Simulation summary

## In3AlSb4 (space group P-43m), Mg on Al's site, in the growth that favours it most
r²SCAN+rVV10 with HSE06 band edges results
midgap formation energy: 0.21 eV

## Cd4Te3Se (space group No. 25), N dopant on a Te site, on the 2g position, fractional coordinates 0, 0.26, 0.76
HSE06 results
(0/-1) level relative to the valence band maximum: 0.04 eV
(0/-1) level's depth below the conduction band minimum: 1.35 eV

## double perovskite ReBa2NaO6(111) slab, terminated by a half-occupied layer of Na, with Ba beneath
r2SCAN results
shift of the outer Na atoms toward the vacuum, relative to the slab midplane: -0.11 Å

## AuCuSc(110) slab (space group No. 107), AuCuSc-terminated, with AuCuSc beneath
r2SCAN results
shift of the outer Sc atoms toward the vacuum, relative to the slab midplane: 0.07 Å
shift of the outer Cu atoms toward the vacuum, relative to the slab midplane: -0.14 Å
shift of the outer Au atoms toward the vacuum, relative to the slab midplane: -0.07 Å

## Ti3Se4 (space group No. 12), single platinum impurity atom
r2SCAN results
remark: it replaces Se; with a chemical potential of -1.81 eV for the replaced atom
ΔH_sol (elemental solute reference): 0.08 eV

## ZnFe7(101) slab (space group No. 139), terminated by a half-occupied layer of Zn, with Fe beneath
r2SCAN results
average surface stress (fxx + fyy)/2 (positive in tension): 1.8 N/m

## tetragonal strontium molybdate, O-site vacancy
r²SCAN with HSE06 band edges results
remark: further charges may be stable
zero-phonon line energy E_ZPL for capture of an electron by the defect with charge +2: 2.90 eV
relaxation energy for electron capture in charge state +2: 1.37 eV
mean phonon energy of the q → q − 1 electron-capture transition with q = +2: 52 meV
Huang–Rhys factor (lower bound) for electron capture in the +2 charge state: 26.4
classical nonradiative multiphonon (NMP) barrier for electron capture in charge state +2: 0.43 eV
peak emission energy Eem for electron capture at charge +2 (if radiative): 1.53 eV

## GaHg2CuTe4 (space group No. 121), neutral Cu-site vacancy, at the Cu-rich extreme
r²SCAN+rVV10 results
unrelaxed defect formation energy: 0.32 eV

## Hf2ON2 (space group No. 1), Hf self-interstitial, in the growth environment that most promotes this defect
r²SCAN with HSE06 band edges results
remark: further charges may be stable
formation energy at the VBM for charge state +4: -2.00 eV
formation energy at the VBM for charge state +3: -0.34 eV
formation energy at the VBM for charge state +2: 1.59 eV
formation energy at the VBM for charge state +1: 4.22 eV
formation energy at the VBM for charge state 0: 6.97 eV
formation energy at the VBM for charge state -1: 10.05 eV

## BaSr2O3 (space group Immm), (001) surface, ending in half a plane of BaO over Sr
r2SCAN results
occupied surface-state level above the bulk VBM: 0.12 eV
bulk CBM minus lowest unoccupied surface-state energy: 0.41 eV
average surface stress (fxx + fyy)/2 (positive in tension): 0.7 N/m

## Mg(VO)2(PO4)2 (space group P21/c), (010) surface, ending in half a plane of O over V, from the bulk band edges
HSE06 results
valence band maximum below the vacuum level: 7.05 eV

## fluorite ceria, Co interstitial defect, in the growth environment that most promotes this defect
r²SCAN with HSE06 band edges results
remark: further charges may be stable
midgap formation energy: 0.42 eV

## FeSi2 (space group P4/mmm), (001) surface, ending in Si over Fe
r2SCAN results
average surface stress (fxx + fyy)/2 (positive in tension): 3.7 N/m

## strontium yttrium oxide (space group No. 63), Y self-interstitial, in the growth environment that most promotes this defect
r²SCAN with HSE06 band edges results
remark: further charges may be stable
midgap formation energy: 0.39 eV

## AlIn7P8 (space group No. 216), Sn dopant on an In site, Wyckoff site 4a, x = 0, y = 0, z = 0
HSE06 results
(+1/0) level relative to the valence band maximum: 1.69 eV
(+1/0) level's depth below the conduction band minimum: 0.01 eV

## cubic barium zirconate (space group No. 221), N dopant on an O site
r²SCAN with HSE06 band edges results
(+3/+2) level relative to the valence band maximum: 1.24 eV
(+3/+2) level's depth below the conduction band minimum: 3.45 eV
(0/-1) level relative to the valence band maximum: 1.88 eV
(0/-1) level's depth below the conduction band minimum: 2.81 eV

## cubic spinel zinc gallate, Zn_i migration, ion charge: 2, path: the easiest
HSE06 on a learned potential's paths results
diffusion barrier: 0.30 eV

## Al8SbAs7 (space group No. 216)
r2SCAN results
energy above the hull (EAH): 20 meV atom⁻¹
atomisation energy per atom: 3.77 eV per atom
density ρ: 3.78 g/cm³
DFT+SOC formation energy: -0.561 eV per atom

## Bi3InMo2O12 (space group C2/c), (100) surface, ending in O over O and Mo, from the bulk band edges
r2SCAN results
valence band maximum below the vacuum level: 7.15 eV

## W3Mo (space group Fm-3m), (110) surface, ending in W3Mo over W3Mo
r2SCAN results
average surface stress (fxx + fyy)/2 (positive in tension): 4.1 N/m

## β-silicon nitride, Mg dopant on a Si site next to a Mg dopant on a Si site
HSE06 results
remark: the host may rearrange around Mg_Si–Mg_Si(0)
association energy (neutral pair from neutral constituents, energy released on pairing): 1.82 eV

## chromium germanium carbide MAX phase(10-10) slab, terminated by Ge (out of Cr2Ge), with 2 Cr (out of Cr2Ge) and 2 C beneath
r2SCAN results
surface energy γ: 1.60 J/m2

## In4As3P (space group Pmm2), (001) surface, ending in In over 2 As, from the bulk band edges
HSE06 results
EA: 4.44 eV

## Zr3SiO8 (space group No. 121), O-site vacancy, Wyck. 8i, x/a = 0.2, y/b = 0.2, z/c = 0.42
DD-RSH-CAM results
(+2/0) level relative to the valence band maximum: 4.85 eV
(+2/0) level's depth below the conduction band minimum: 1.89 eV
(0/-1) level relative to the valence band maximum: 5.84 eV
(0/-1) level's depth below the conduction band minimum: 0.91 eV
(-1/-2) level relative to the valence band maximum: 6.50 eV
(-1/-2) level's depth below the conduction band minimum: 0.24 eV

## monoclinic cobalt diarsenide, Si dopant on an As site, on the 4e position, fractional coordinates 0.16, 0.13, 0.83
r²SCAN with HSE06 band edges results
(0/-1) level relative to the valence band maximum: 0.01 eV
(0/-1) level's depth below the conduction band minimum: 0.27 eV

## stillwellite-type barium borophosphate
r²SCAN with HSE06 band edges results
remark: only lower bounds
p-type Fermi-level pinning energy relative to the valence band maximum: 0.92 eV
EC − EF at the n-type dopability limit: 2.37 eV

## Er2SrO4(100) slab (space group No. 62), terminated by a half-occupied layer of Sr, with O beneath, from the bulk band edges
HSE06 results
remark: 4f levels left out
valence band maximum below the vacuum level: 4.37 eV

## silver copper sulfide(110) slab (space group No. 62), Ag-terminated, with Cu2S2 beneath, from the bulk band edges
HSE06 results
EA: 4.41 eV

## ScCuSb2S5 (space group No. 36), Sc-on-Cu antisite defect
r²SCAN+rVV10 with HSE06 band edges results
no. of unpaired e⁻ (charge +2): 0.00
no. of unpaired e⁻ (charge +1): 1
no. of unpaired e⁻ (charge 0): 0.00
no. of unpaired e⁻ (charge -3): 1

## MoTaBa2O6(110) slab (space group No. 225), terminated by 2 O, with Ba2TaMoO2 beneath
r²SCAN+U results
m_loc of the uppermost Mo sites: 1.39 Bohr magnetons

## corundum-type indium oxide (space group No. 167), N dopant on an O site
r²SCAN with HSE06 band edges results
ZPL (h⁺ capture at q = -1): 2.25 eV
lattice reorganization energy λ (h⁺ capture, initial q = -1): 0.77 eV
⟨ħω⟩ (h⁺ capture, initial q = -1): 45 meV
lower-bound estimate of the Huang–Rhys parameter S for hole trapping in charge state -1: 17.2
ΔEb (classical, nonradiative hole capture, q = -1): 0.72 eV
PL peak position for radiative hole capture by the -1 charge state: 1.49 eV

## In2HfF6 (space group P-3m1), (0001) surface, ending in In over 3 F
r²SCAN+rVV10 results
shift of the outer In atoms toward the vacuum, relative to the slab midplane: 0.00 Å